Computed values

MgCoGe<sub>2</sub> in Cmcm was studied in r²SCAN, where its interband ε2 (3 eV) equals 21 and its interband ε2 (5 eV) equals 12.
ZnGa<sub>4</sub>Al<sub>7</sub> in P-3m1 was studied in r²SCAN, where its interband ε2 (3 eV) equals 6.0 and its interband ε2 (5 eV) equals 1.1.
ThAu2Ge2 in I4/mmm was studied in r²SCAN, where its interband ε2 (0.5 eV) equals 48, its interband ε2 (0.75 eV) equals 36, its interband ε2 (1 eV) equals 36, its interband ε2 (1.25 eV) equals 30, its interband ε2 (1.5 eV) equals 24 and its interband ε2 (2 eV) equals 23.
AuGe<sub>4</sub>Te<sub>5</sub> in I4/mmm was studied in r²SCAN+rVV10, where its interband ε2 (0.5 eV) equals 67, its interband ε2 (0.75 eV) equals 62, its interband ε2 (1 eV) equals 71, its interband ε2 (1.25 eV) equals 109, its interband ε2 (1.5 eV) equals 91 and its interband ε2 (2 eV) equals 33.
Within r²SCAN, Ca<sub>4</sub>Pt<sub>2</sub>Ag in R-3m is found to have an interband ε2 (0.5 eV) of 38, an interband ε2 (0.75 eV) of 43, an interband ε2 (1 eV) of 39, an interband ε2 (1.25 eV) of 23, an interband ε2 (1.5 eV) of 16 and an interband ε2 (2 eV) of 16.
Sm<sub>2</sub>Pd<sub>2</sub>Cd in P4/mbm was studied in r²SCAN, where its interband ε2 (3 eV) equals 14 and its interband ε2 (5 eV) equals 5.9.
Ga6Al7 in C2/m was studied in r²SCAN, where its interband ε2 (0.5 eV) equals 273, its interband ε2 (0.75 eV) equals 140, its interband ε2 (1 eV) equals 88, its interband ε2 (1.25 eV) equals 67, its interband ε2 (1.5 eV) equals 46 and its interband ε2 (2 eV) equals 22.
ScAu6Zn6 in Immm was studied in r²SCAN, where its interband ε2 (0.5 eV) equals 145, its interband ε2 (0.75 eV) equals 91, its interband ε2 (1 eV) equals 50, its interband ε2 (1.25 eV) equals 34, its interband ε2 (1.5 eV) equals 22 and its interband ε2 (2 eV) equals 19.
Within r²SCAN, Pd<sub>2</sub>Cu<sub>3</sub>Zn<sub>4</sub> in C2/m is found to have an interband ε2 (3 eV) of 6.7 and an interband ε2 (5 eV) of 6.1.
Ba<sub>3</sub>Zn<sub>3</sub>Bi in P6<sub>3</sub>/m was studied in r²SCAN, where its interband ε2 (0.5 eV) equals 12, its interband ε2 (0.75 eV) equals 23, its interband ε2 (1 eV) equals 28, its interband ε2 (1.25 eV) equals 18, its interband ε2 (1.5 eV) equals 14 and its interband ε2 (2 eV) equals 13.
Within r²SCAN, Ca<sub>5</sub>Ga<sub>2</sub> in Ibam is found to have an interband ε2 (0.5 eV) of 28, an interband ε2 (0.75 eV) of 32, an interband ε2 (1 eV) of 31, an interband ε2 (1.25 eV) of 28, an interband ε2 (1.5 eV) of 30 and an interband ε2 (2 eV) of 17.
Within r²SCAN, Pt<sub>6</sub>GaSi in I-42m is found to have an interband ε2 (0.5 eV) of 34, an interband ε2 (0.75 eV) of 32, an interband ε2 (1 eV) of 33, an interband ε2 (1.25 eV) of 34, an interband ε2 (1.5 eV) of 35 and an interband ε2 (2 eV) of 28.
Y<sub>2</sub>Mg<sub>2</sub>Fe in I4/mmm was studied in r²SCAN, where its interband ε2 (3 eV) equals 9.2 and its interband ε2 (5 eV) equals 4.4.
Within r²SCAN, Ca<sub>4</sub>Au<sub>3</sub>Bi in I4/mmm is found to have an interband ε2 (0.5 eV) of 22, an interband ε2 (0.75 eV) of 11, an interband ε2 (1 eV) of 17, an interband ε2 (1.25 eV) of 18, an interband ε2 (1.5 eV) of 30 and an interband ε2 (2 eV) of 17.
Sr<sub>3</sub>Au<sub>8</sub>Al<sub>3</sub> in C2/m was studied in r²SCAN, where its interband ε2 (0.5 eV) equals 93, its interband ε2 (0.75 eV) equals 63, its interband ε2 (1 eV) equals 41, its interband ε2 (1.25 eV) equals 27, its interband ε2 (1.5 eV) equals 23 and its interband ε2 (2 eV) equals 13.
Within r²SCAN, Sr<sub>2</sub>Pd<sub>4</sub>AuSn<sub>3</sub> in P-4m2 is found to have an interband ε2 (3 eV) of 6.5 and an interband ε2 (5 eV) of 5.5.
La4GaTeS2 in P2/m was studied in r²SCAN+rVV10, where its interband ε2 (3 eV) equals 4.4 and its interband ε2 (5 eV) equals 7.4.
SnSbSe4 in P2/m was studied in r²SCAN+rVV10, where its interband ε2 (0.5 eV) equals 0.00, its interband ε2 (0.75 eV) equals 0.03, its interband ε2 (1 eV) equals 4.3, its interband ε2 (1.25 eV) equals 7.1, its interband ε2 (1.5 eV) equals 4.5 and its interband ε2 (2 eV) equals 4.4.
Within r²SCAN, Ba<sub>2</sub>AgSn in P2<sub>1</sub>/m is found to have an interband ε2 (0.5 eV) of 5.5, an interband ε2 (0.75 eV) of 13, an interband ε2 (1 eV) of 20, an interband ε2 (1.25 eV) of 19, an interband ε2 (1.5 eV) of 15 and an interband ε2 (2 eV) of 11.
Within r²SCAN, TiCr<sub>2</sub>B<sub>2</sub> in I4/mmm is found to have an interband ε2 (0.5 eV) of 58, an interband ε2 (0.75 eV) of 44, an interband ε2 (1 eV) of 40, an interband ε2 (1.25 eV) of 33, an interband ε2 (1.5 eV) of 28 and an interband ε2 (2 eV) of 29.
Within r²SCAN, Sr<sub>2</sub>Pd<sub>4</sub>AgSn<sub>3</sub> in P-4m2 is found to have an interband ε2 (0.5 eV) of 67, an interband ε2 (0.75 eV) of 49, an interband ε2 (1 eV) of 26, an interband ε2 (1.25 eV) of 20, an interband ε2 (1.5 eV) of 14 and an interband ε2 (2 eV) of 7.6.
Within r²SCAN, Y<sub>4</sub>CNSe<sub>2</sub> in P2/m is found to have an interband ε2 (0.5 eV) of 0.84, an interband ε2 (0.75 eV) of 0.23, an interband ε2 (1 eV) of 0.11, an interband ε2 (1.25 eV) of 0.08, an interband ε2 (1.5 eV) of 0.36 and an interband ε2 (2 eV) of 3.5.
Within r²SCAN, Sr2Ir3ZnGe4 in P-4m2 is found to have an interband ε2 (3 eV) of 8.1 and an interband ε2 (5 eV) of 6.4.
Within r²SCAN, Y<sub>2</sub>Co<sub>2</sub>Ga in Immm is found to have an interband ε2 (0.5 eV) of 36, an interband ε2 (0.75 eV) of 25, an interband ε2 (1 eV) of 25, an interband ε2 (1.25 eV) of 28, an interband ε2 (1.5 eV) of 25 and an interband ε2 (2 eV) of 20.